Simulation summary

1. (001) twin grain boundary of β-Ga2O3: DFT-r2SCAN shortest Ga–Ga interatomic distance 3.04 angstrom, minimum Ga-O distance 1.77 angstrom, shortest O–O interatomic distance 2.45 angstrom